Simulation summary

* free pair of neutral molybdenum and rhodium atoms, lab energies for Rh on stationary Mo, classical scattering off the repulsive wall of the lowest electronic state found: scalar-relativistic r2SCAN (remark: not checked against measurements) nuclear stopping cross-section ε_n at an incident energy of 207 eV 461 eV Å², nuclear stopping cross-section ε_n at an incident energy of 622 eV 932 eV Å², nuclear stopping cross-section ε_n at an incident energy of 2072 eV 1840 eV Å², nuclear stopping cross-section ε_n at an incident energy of 6217 eV 2970 eV Å²
* free pair of neutral rubidium and antimony atoms, lab energies for Rb on stationary Sb, classical scattering off the repulsive wall of the lowest electronic state found: scalar-relativistic r2SCAN (remark: not checked against measurements) nuclear stopping cross-section ε_n at an incident energy of 170 eV 452 eV Å², nuclear stopping cross-section ε_n at an incident energy of 511 eV 827 eV Å², nuclear stopping cross-section ε_n at an incident energy of 1702 eV 1510 eV Å², nuclear stopping cross-section ε_n at an incident energy of 5106 eV 2380 eV Å²
* an isolated pair of neutral F and Zn atoms, lowest electronic state found, classical scattering by the repulsive part of the potential, Zn striking F at rest, by laboratory energy: scalar-relativistic r2SCAN (remark: not checked against measurements) nuclear stopping cross-section ε_n at an incident energy of 444 eV 377 eV Å², nuclear stopping cross-section ε_n at an incident energy of 1332 eV 649 eV Å², nuclear stopping cross-section ε_n at an incident energy of 4441 eV 1030 eV Å², nuclear stopping cross-section ε_n at an incident energy of 13324 eV 1420 eV Å²
* an isolated pair of neutral Sc and Hf atoms, lowest electronic state found, classical scattering by the repulsive part of the potential, Hf striking Sc at rest, by laboratory energy: scalar-relativistic r2SCAN (remark: not checked against measurements) nuclear stopping cross-section ε_n at an incident energy of 497 eV 657 eV Å², nuclear stopping cross-section ε_n at an incident energy of 1491 eV 1240 eV Å², nuclear stopping cross-section ε_n at an incident energy of 4970 eV 2300 eV Å², nuclear stopping cross-section ε_n at an incident energy of 14911 eV 3650 eV Å²
* an isolated pair of neutral Ga and Hg atoms, lowest electronic state found, classical scattering by the repulsive part of the potential, Hg striking Ga at rest, by laboratory energy: scalar-relativistic r2SCAN (remark: not checked against measurements) nuclear stopping cross-section ε_n at an incident energy of 388 eV 714 eV Å², nuclear stopping cross-section ε_n at an incident energy of 1163 eV 1390 eV Å², nuclear stopping cross-section ε_n at an incident energy of 3877 eV 2600 eV Å², nuclear stopping cross-section ε_n at an incident energy of 11631 eV 4330 eV Å²
* an isolated pair of neutral S and Rb atoms, lowest electronic state found, classical scattering by the repulsive part of the potential, Rb striking S at rest, by laboratory energy: scalar-relativistic r2SCAN (remark: not checked against measurements) nuclear stopping cross-section ε_n at an incident energy of 367 eV 590 eV Å², nuclear stopping cross-section ε_n at an incident energy of 1100 eV 1040 eV Å², nuclear stopping cross-section ε_n at an incident energy of 3666 eV 1640 eV Å², nuclear stopping cross-section ε_n at an incident energy of 10998 eV 2330 eV Å²
* free pair of neutral scandium and antimony atoms, lab energies for Sc on stationary Sb, classical scattering off the repulsive wall of the lowest electronic state found: scalar-relativistic r2SCAN (remark: not checked against measurements) nuclear stopping cross-section ε_n at an incident energy of 137 eV 256 eV Å², nuclear stopping cross-section ε_n at an incident energy of 411 eV 458 eV Å², nuclear stopping cross-section ε_n at an incident energy of 1369 eV 779 eV Å², nuclear stopping cross-section ε_n at an incident energy of 4108 eV 1180 eV Å²
* free pair of neutral lithium and zirconium atoms, lab energies for Li on stationary Zr, classical scattering off the repulsive wall of the lowest electronic state found: scalar-relativistic r2SCAN (remark: not checked against measurements) nuclear stopping cross-section ε_n at an incident energy of 108 eV 29.0 eV Å², nuclear stopping cross-section ε_n at an incident energy of 323 eV 43.8 eV Å², nuclear stopping cross-section ε_n at an incident energy of 1076 eV 61.3 eV Å², nuclear stopping cross-section ε_n at an incident energy of 3228 eV 67.7 eV Å²
* free pair of neutral iodine and iridium atoms, lab energies for I on stationary Ir, classical scattering off the repulsive wall of the lowest electronic state found: scalar-relativistic r2SCAN (remark: not checked against measurements) nuclear stopping cross-section ε_n at an incident energy of 166 eV 454 eV Å², nuclear stopping cross-section ε_n at an incident energy of 498 eV 909 eV Å², nuclear stopping cross-section ε_n at an incident energy of 1660 eV 1760 eV Å², nuclear stopping cross-section ε_n at an incident energy of 4981 eV 2970 eV Å²
* free pair of neutral phosphorus and platinum atoms, lab energies for Pt on stationary P, classical scattering off the repulsive wall of the lowest electronic state found: scalar-relativistic r2SCAN (remark: not checked against measurements) nuclear stopping cross-section ε_n at an incident energy of 730 eV 678 eV Å², nuclear stopping cross-section ε_n at an incident energy of 2190 eV 1310 eV Å², nuclear stopping cross-section ε_n at an incident energy of 7298 eV 2330 eV Å², nuclear stopping cross-section ε_n at an incident energy of 21895 eV 3570 eV Å²
* free pair of neutral nickel and bismuth atoms, lab energies for Bi on stationary Ni, classical scattering off the repulsive wall of the lowest electronic state found: scalar-relativistic r2SCAN (remark: not checked against measurements) nuclear stopping cross-section ε_n at an incident energy of 456 eV 734 eV Å², nuclear stopping cross-section ε_n at an incident energy of 1368 eV 1430 eV Å², nuclear stopping cross-section ε_n at an incident energy of 4561 eV 2680 eV Å², nuclear stopping cross-section ε_n at an incident energy of 13682 eV 4460 eV Å²
* free pair of neutral cobalt and gold atoms, lab energies for Co on stationary Au, classical scattering off the repulsive wall of the lowest electronic state found: scalar-relativistic r2SCAN (remark: not checked against measurements) nuclear stopping cross-section ε_n at an incident energy of 130 eV 202 eV Å², nuclear stopping cross-section ε_n at an incident energy of 390 eV 389 eV Å², nuclear stopping cross-section ε_n at an incident energy of 1299 eV 742 eV Å², nuclear stopping cross-section ε_n at an incident energy of 3898 eV 1250 eV Å²